{"formula": "W4S5Te3", "sg": "Cm", "case": "-2.4% biaxial strain in the (100) plane", "xc": "PBE+D3(BJ)", "atomic volume [Å³ per atom]": 19.3}